rev-vdW-DF2 gives gaseous Y2(C4H14NSi2)6 in the saturated vapor over solid Y2(C4H14NSi2)6 (C4H14NSi2 has SMILES C[SiH](C)[N-][SiH](C)C) (crystal of discrete molecules packed in P-1, 2 f.u. in the primitive cell) (remark: this method missed its lab check on differences between like compounds; melting and decomposition are ignored; this method overstates metal-organics' vapor pressures, on average over tenfold; this functional's sublimation energies depend on the pseudopotentials) a mole fraction (at the temperature where the vapor pressure is 1 Torr) of 1.2e-07.

rev-vdW-DF2 gives gaseous MoCl5 in the saturated vapor over solid Mo2Cl10 (crystal of discrete molecules packed in C2/m, 3 f.u. in the primitive cell) (remark: this method missed its lab check on differences between like compounds; melting and decomposition are ignored; the crystal's vibrations may need more k-points; the crystal's electronic state is unsure; this functional's sublimation energies depend on the pseudopotentials) a mole fraction (at the temperature where the vapor pressure is 1 Torr) of 1.

r2SCAN-D4//rev-vdW-DF2 predicts that gaseous Be2B4H16 in the saturated vapor over solid Be(BH4)2 (polymeric chains, space group I41cd, 8 formula units in the primitive cell) (remark: the same calculation in rev-vdW-DF2 missed its lab check on differences between like compounds; melting and decomposition are ignored) has a mole fraction (at the temperature where the vapor pressure is 1 Torr) of 0.00051.

rev-vdW-DF2 predicts that gaseous Cd2Cl4 in the saturated vapor over solid CdCl2 (layered structure, space group R-3m, 1 formula unit per primitive cell) (remark: this method missed its lab check on differences between like compounds; melting and decomposition are ignored; this functional's sublimation energies depend on the pseudopotentials) has a mole fraction (at the temperature where the vapor pressure is 1 Torr) of 0.0018.

PBE0-D4//rev-vdW-DF2 gives gaseous Hf2(C6H18N4Si)2(NMe2)4 in the saturated vapor over solid Hf2(C6H18N4Si)2(NMe2)4 (C6H18N4Si has SMILES CN(C)[Si]([N-2])(N(C)C)N(C)C) (crystal of discrete molecules packed in P21/c, 2 f.u. in the primitive cell) (remark: the same calculation in rev-vdW-DF2 missed its lab check on differences between like compounds; melting and decomposition are ignored; this method overstates metal-organics' vapor pressures, on average over tenfold) a mole fraction (at the temperature where the vapor pressure is 1 Torr) of 1.

PBE0-D4//rev-vdW-DF2 predicts that gaseous GaCl2H in the saturated vapor over solid Ga2Cl4H2 (molecular crystal, space group C2/c, 2 formula units per primitive cell) (remark: the same calculation in rev-vdW-DF2 missed its lab check on differences between like compounds; melting and decomposition are ignored; a very soft mode may overstate the entropy and pressure) has a mole fraction (at the temperature where the vapor pressure is 1 Torr) of 0.020.

r2SCAN-D4//rev-vdW-DF2 gives gaseous Mg2(dmamp)2(acac)2 in the saturated vapor over solid Mg2(dmamp)2(acac)2 (molecular crystal, space group P-1, 1 formula unit per primitive cell) (remark: the same calculation in rev-vdW-DF2 missed its lab check on differences between like compounds; melting and decomposition are ignored; this method overstates metal-organics' vapor pressures, on average over tenfold) a mole fraction (at the temperature where the vapor pressure is 1 Torr) of 1.

PBE0-D4//rev-vdW-DF2 gives gaseous Al2(NiPr2)2H4 in the saturated vapor over solid Al2(NiPr2)2H4 (molecular crystal, space group C2/c, 2 formula units per primitive cell) (remark: the same calculation in rev-vdW-DF2 missed its lab check on differences between like compounds; melting and decomposition are ignored; this method overstates metal-organics' vapor pressures, on average over tenfold; a very soft mode may overstate the entropy and pressure) a mole fraction (at the temperature where the vapor pressure is 1 Torr) of 1.

PBE0-D4//rev-vdW-DF2 gives gaseous ZnC5H13NO in the saturated vapor over solid Zn4(dmae)4(Me)4 (crystal of discrete molecules packed in P42/n, 2 f.u. in the primitive cell) (remark: the same calculation in rev-vdW-DF2 missed its lab check on differences between like compounds; melting and decomposition are ignored; this method overstates metal-organics' vapor pressures, on average over tenfold) a mole fraction (at the temperature where the vapor pressure is 1 Torr) of 0.034.

PBE0-D4//rev-vdW-DF2 gives gaseous Ga2(mmp)2(Me)4 in the saturated vapor over solid Ga2(mmp)2(Me)4 (hypothetical molecular crystal, P21/c, primitive cell containing 2 f.u., structure prototype: the In analog) (remark: the same calculation in rev-vdW-DF2 missed its lab check on differences between like compounds; melting and decomposition are ignored; this method overstates metal-organics' vapor pressures, on average over tenfold) a mole fraction (at the temperature where the vapor pressure is 1 Torr) of 1.

r2SCAN-D4//rev-vdW-DF2 predicts that gaseous Rh4F20 in the saturated vapor over solid Rh4F20 (crystal of discrete molecules packed in P21/c, 2 f.u. in the primitive cell) (remark: the same calculation in rev-vdW-DF2 missed its lab check on differences between like compounds; melting and decomposition are ignored; the crystal's vibrations may need more k-points; a free molecule has an imaginary mode; a free molecule's electronic state is unsure) has a mole fraction (at the temperature where the vapor pressure is 1 Torr) of 1.

r2SCAN-D4//rev-vdW-DF2 gives gaseous Li8(OtBu)8 in the saturated vapor over solid Li8(OtBu)8 (molecular crystal, space group I-4, Z = 1 in the primitive cell) (remark: the same calculation in rev-vdW-DF2 missed its lab check on differences between like compounds; melting and decomposition are ignored; this method overstates metal-organics' vapor pressures, on average over tenfold; the crystal's structure is less sure, from a coarse mesh) a mole fraction (at the temperature where the vapor pressure is 1 Torr) of 1.

r2SCAN-D4//rev-vdW-DF2 predicts that gaseous Ga2(C7H13N2)2(Me)4 in the saturated vapor over solid Ga2(C7H13N2)2(Me)4 (C7H13N2 has SMILES CC(C)[N-]C1=NCCC1) (molecular crystal, space group P21/c, 2 formula units per primitive cell, hypothetical packing copied from the Al analogue) (remark: the same calculation in rev-vdW-DF2 missed its lab check on differences between like compounds; melting and decomposition are ignored; this method overstates metal-organics' vapor pressures, on average over tenfold) has a mole fraction (at the temperature where the vapor pressure is 1 Torr) of 0.0021.

r2SCAN+rVV10//rev-vdW-DF2 predicts that gaseous Ga2(C4H7O3)2(Me)4 in the saturated vapor over solid Ga2(C4H7O3)2(Me)4 (C4H7O3 has SMILES COC(=O)C(C)[O-]) (crystal of discrete molecules packed in P21/c, 2 f.u. in the primitive cell) (remark: the same calculation in rev-vdW-DF2 missed its lab check on differences between like compounds; melting and decomposition are ignored) has a mole fraction (at the temperature where the vapor pressure is 1 Torr) of 0.89.

r2SCAN+rVV10//rev-vdW-DF2 gives gaseous ZnC12H29N3O in the saturated vapor over solid Zn2(C10H24N3O)2(Et)2 (C10H24N3O has SMILES CN(C)CC([O-])(CN(C)C)CN(C)C) (molecular crystal, space group P-1, Z = 1 in the primitive cell) (remark: the same calculation in rev-vdW-DF2 missed its lab check on differences between like compounds; melting and decomposition are ignored) a mole fraction (at the temperature where the vapor pressure is 1 Torr) of 0.99.

rev-vdW-DF2 predicts that gaseous Zr2(thd)2(OiPr)6 in the saturated vapor over solid Zr2(thd)2(OiPr)6 (molecular crystal, space group P-1, 1 formula unit per primitive cell, an ordered model of a disordered crystal) (remark: this method missed its lab check on differences between like compounds; melting and decomposition are ignored; this method overstates metal-organics' vapor pressures, on average over tenfold; a very soft mode may overstate the entropy and pressure; this functional's sublimation energies depend on the pseudopotentials) has a mole fraction (at the temperature where the vapor pressure is 1 Torr) of 0.089.